DFT results

Formula  Symmetry  Case  Theory  Remark  Result
cubic Ca6ZrSe8  Fm-3m  neutral vacant Ca site (Va_{Ca}), cell size N_atoms = 30  r²SCAN  -  mean radial displacement of the defect's first coordination shell (positive outward) 0.042 angstrom; max. displacement of host atoms 0.058 angstrom
CaYRh2  P4/mmm  neutral Rh vacancy, 32-atom cell  r²SCAN  -  mean radial displacement of the defect's first coordination shell (positive outward) 0.007 angstrom; max. displacement of host atoms 0.015 angstrom
V6CoPd  Pm-3  neutral Pd vacancy, 32-atom cell  r²SCAN  -  mean radial displacement of the defect's first coordination shell (positive outward) -0.060 angstrom; max. displacement of host atoms 0.062 angstrom
ZnTiF6  Fm-3m  neutral F vacancy, 32-atom cell  r²SCAN  -  mean radial displacement of the defect's first coordination shell (positive outward) 0.059 angstrom; max. displacement of host atoms 0.219 angstrom
Y2Sc4InN7  C2/m  neutral N vacancy (next to 5 Sc and 1 Y), 42-atom cell  r²SCAN  -  mean radial displacement of the defect's first coordination shell (positive outward) 0.100 angstrom; max. displacement of host atoms 0.118 angstrom
monoclinic W4Mo2C3  Cm  neutral Mo on the W site (Mo_{W}) (site 3 of 3), cell size N_atoms = 27  r²SCAN  -  mean radial displacement of the defect's first coordination shell (positive outward) 0.005 angstrom; max. displacement of host atoms 0.024 angstrom
rhombohedral BaAg3Te3  R-3  neutral vacant Ag site (Va_{Ag}), cell size N_atoms = 28  r²SCAN  -  mean radial displacement of the defect's first coordination shell (positive outward) -0.056 angstrom; max. displacement of host atoms 0.151 angstrom
Ga2B2P3Sb  P1  neutral Ga vacancy (site 1 of 4), 32-atom cell  r²SCAN  -  mean radial displacement of the defect's first coordination shell (positive outward) -0.137 angstrom; max. displacement of host atoms 0.341 angstrom
monoclinic Li2In2STe3  C2  neutral vacant In site (Va_{In}), cell size N_atoms = 32  HSE06  -  mean radial displacement of the defect's first coordination shell (positive outward) -0.073 angstrom; max. displacement of host atoms 1.032 angstrom
monoclinic EuMoO4Cl  C2/m  neutral vacant Eu site (Va_{Eu}), cell size N_atoms = 28  PBEsol  -  mean radial displacement of the defect's first coordination shell (positive outward) -0.035 angstrom; max. displacement of host atoms 2.236 angstrom
tetragonal Sr2ScO3F  P4/nmm  neutral vacant F site (Va_{F}), cell size N_atoms = 28  r²SCAN  -  mean radial displacement of the defect's first coordination shell (positive outward) 0.038 angstrom; max. displacement of host atoms 0.041 angstrom
Pd3Au2Al  C2/m  neutral Au vacancy (site 3 of 3), 36-atom cell  r²SCAN  -  mean radial displacement of the defect's first coordination shell (positive outward) -0.038 angstrom; max. displacement of host atoms 0.088 angstrom
monoclinic InGa7P6As2  Cm  neutral vacant As site (Va_{As}) (site 2 of 2), cell size N_atoms = 32  r²SCAN  -  mean radial displacement of the defect's first coordination shell (positive outward) -0.151 angstrom; max. displacement of host atoms 0.419 angstrom
Hf6PtIn2  P-62m  neutral Hf vacancy (13-fold site), 27-atom cell  r²SCAN  -  mean radial displacement of the defect's first coordination shell (positive outward) -0.010 angstrom; max. displacement of host atoms 0.228 angstrom
BaNb5O8  P4/m  neutral Nb vacancy (4-fold site), 28-atom cell  r²SCAN  -  mean radial displacement of the defect's first coordination shell (positive outward) 0.015 angstrom; max. displacement of host atoms 0.112 angstrom
orthorhombic VW2Si6  C222  neutral vacant vanadium site (Va_{V}), cell size N_atoms = 36  r²SCAN  -  mean radial displacement of the defect's first coordination shell (positive outward) -0.037 angstrom; max. displacement of host atoms 0.094 angstrom
tetragonal Ti2CoAl  I4/mmm  neutral Ti on the Co site (Ti_{Co}), cell size N_atoms = 32  r²SCAN  doubtful  mean radial displacement of the defect's first coordination shell (positive outward) 0.090 angstrom; max. displacement of host atoms 0.101 angstrom
FeB-type hafnium monosilicide  -  neutral vacant Si site (Va_{Si}), cell size N_atoms = 32  r²SCAN  -  mean radial displacement of the defect's first coordination shell (positive outward) -0.021 angstrom; max. displacement of host atoms 0.103 angstrom
Ge7Si3  I-4m2  neutral Ge vacancy (site 3 of 4), 50-atom cell  r²SCAN  -  mean radial displacement of the defect's first coordination shell (positive outward) -0.294 angstrom; max. displacement of host atoms 0.396 angstrom
Mo2SSe2Te  R3m  neutral Te vacancy, 24-atom cell  r²SCAN+rVV10  -  mean radial displacement of the defect's first coordination shell (positive outward) -0.077 angstrom; max. displacement of host atoms 0.099 angstrom
tetragonal Cu2ZnSnS4 (CZTS)  P-42c  neutral vacant Sn site (Va_{Sn}), cell size N_atoms = 32  r²SCAN  -  mean radial displacement of the defect's first coordination shell (positive outward) -0.053 angstrom; max. displacement of host atoms 0.142 angstrom
Ru4Pt3  I4/mmm  neutral Ru vacancy (site 2 of 2), 35-atom cell  r²SCAN  -  mean radial displacement of the defect's first coordination shell (positive outward) -0.034 angstrom; max. displacement of host atoms 0.076 angstrom
triclinic Cd4Hg3SeTe6  P1  neutral vacant Te site (Va_{Te}) (site 3 of 6), cell size N_atoms = 28  HSE06  -  mean radial displacement of the defect's first coordination shell (positive outward) -0.217 angstrom; max. displacement of host atoms 2.342 angstrom
tetragonal CoPtNi2  P4/mmm  neutral vacant Pt site (Va_{Pt}), cell size N_atoms = 32  r²SCAN  -  mean radial displacement of the defect's first coordination shell (positive outward) -0.049 angstrom; max. displacement of host atoms 0.060 angstrom
trigonal Cd4Hg2SeTe5  P3m1  neutral Cd on the Hg site (Cd_{Hg}) (next to 1 Se and 3 Te), cell size N_atoms = 36  HSE06  -  mean radial displacement of the defect's first coordination shell (positive outward) -0.005 angstrom; max. displacement of host atoms 0.013 angstrom
monoclinic MnFe8Pt2Pd  Pm  neutral Mn on the Fe site (Mn_{Fe}) (site 2 of 5), cell size N_atoms = 24  PBEsol  not the ground state  mean radial displacement of the defect's first coordination shell (positive outward) 0.006 angstrom
monoclinic BaScAsO5  C2/c  neutral vacant O site (Va_{O}) (site 2 of 3), cell size N_atoms = 32  HSE06  -  mean radial displacement of the defect's first coordination shell (positive outward) -0.084 angstrom; max. displacement of host atoms 0.234 angstrom
Ti2AlSn  P4/mmm  neutral Al-on-Sn antisite, 32-atom cell  r²SCAN  -  mean radial displacement of the defect's first coordination shell (positive outward) -0.054 angstrom; max. displacement of host atoms 0.066 angstrom
monoclinic Y2Sc3AlN6  Pm  neutral Y on the Sc site (Y_{Sc}) (site 1 of 3), cell size N_atoms = 24  r²SCAN  -  mean radial displacement of the defect's first coordination shell (positive outward) 0.067 angstrom; max. displacement of host atoms 0.090 angstrom
monoclinic PtAu3In2  C2/m  neutral vacant Au site (Va_{Au}) (12-fold site), cell size N_atoms = 36  PBEsol  -  mean radial displacement of the defect's first coordination shell (positive outward) -0.108 angstrom; max. displacement of host atoms 0.514 angstrom
trigonal CsAu3S2  P-3m1  neutral Au on the S site (Au_{S}), cell size N_atoms = 36  r²SCAN  -  mean radial displacement of the defect's first coordination shell (positive outward) -0.241 angstrom; max. displacement of host atoms 0.353 angstrom
monoclinic In3Ga2Al2Sb7  Cm  neutral vacant Sb site (Va_{Sb}) (site 5 of 7), cell size N_atoms = 42  r²SCAN  -  mean radial displacement of the defect's first coordination shell (positive outward) -0.385 angstrom; max. displacement of host atoms 0.591 angstrom